compound; system; functional; remark; O IAO charge (ground state) [e]
Al2SiO5 on GaN(0001); "O atom (bonded to 1 Si at 1.62 Å and 2 Al at 1.81 to 2.09 Å; 3.1 Å from the defect's centre; 3.1 Å into the amorphous Al2SiO5 from the interface at the Ga face (0001) of GaN) at a Ga dangling bond (backed by three N) with added OH (charge 0; 0.2 Å into the amorphous Al2SiO5 from the interface at the Ga face (0001) of GaN) in a stack"; HSE06; one small model of the interface; -0.88
Si(001)–HfO2 interface; "O atom (bonded to 4 Hf at 2.09 to 2.26 Å; 2.5 Å from the defect's centre; 3.9 Å into the amorphous HfO2 from the interface) at an O vacancy (charge 0; 5.3 Å into the amorphous HfO2 from the interface) in a stack"; HSE06; one small model of the interface; -0.75